{"formula": "Na2CdTiO4 (100)", "sg": "No. 82", "case": "slab thickness = 7.6 Å", "xc": "DFT-PBEsol", "electron affinity [eV]": 3.56}
{"formula": "MgZn2S2Te", "sg": "Imm2", "case": "(100) surface, 4.0 Å film", "xc": "r2SCAN+D4", "electron affinity [eV]": 3.04}
{"formula": "RbBeCl3 (010)", "sg": "No. 36", "case": "slab thickness = 13.7 Å", "xc": "DFT-r2SCAN", "electron affinity [eV]": 1.15}
{"formula": "RhCu3Al6", "sg": "P3m1", "xc": "r2SCAN+D3(BJ)", "remark": "doubtful: it includes the strain energy of another functional's geometry", "formation energy [eV/atom]": -0.43}
{"formula": "CuAlGe (110)", "sg": "No. 216", "case": "slab thickness = 6.1 Å", "xc": "PET-MAD-S 1.6 (machine-learned potential)", "surface energy [J/m2]": 1.08}
{"formula": "YInO3", "sg": "P63cm", "case": "Te substituting for In, 1 in 6", "xc": "DFT-r2SCAN", "remark": "doubtful", "net spin moment of the cell [μB]": 0.500, "largest spin moment on one atom [μB]": 0.091}
{"formula": "Ni3In7", "sg": "No. 229", "case": "neutral interstitial indium (In_i), 40-atom supercell, Ni-rich conditions", "xc": "BEEF-vdW", "remark": "doubtful: it includes the strain energy of another functional's geometry", "formation energy [eV]": 3.05}
{"formula": "Ga2AlAs3", "sg": "No. 9", "xc": "DFT-PBEsol", "hole mass (harmonic mean over directions) [m_e]": 0.156, "shear modulus (Hill average) [GPa]": 40.95, "Young's modulus (Hill average) [GPa]": 102.9, "Poisson's ratio (Hill average)": 0.256, "Vickers hardness (empirical estimate) [GPa]": 6.184}
{"formula": "V7Ni", "sg": "No. 229", "xc": "BEEF-vdW", "density of states within about 0.4 eV of the Fermi level [states/eV per atom]": 1.451}
{"formula": "CdInAsS", "sg": "R3m", "xc": "PET-MAD-S 1.6+D3(BJ) (machine-learned potential)", "elastic constant C44 [GPa]": 17.07, "Poisson's ratio (Hill average)": 0.349, "longitudinal speed of sound in a polycrystal [km/s]": 4.042, "transverse speed of sound in a polycrystal [km/s]": 1.945, "elastic Debye temperature [K]": 218.1}
{"formula": "Ba3Sr3La2In8", "sg": "No. 139", "xc": "DFT-PBEsol", "computed band gap [eV]": 0.00}
{"formula": "LaCu4P3", "sg": "No. 123", "case": "oxygen substituting for phosphorus (O_P) (4-fold site), substituted fraction x = 1/12", "xc": "DFT-HSE06", "remark": "doubtful: it relaxed to a cell whose proportions differ from the given one's by over 8%", "density of states within about 0.4 eV of the Fermi level [states/eV per atom]": 0.179}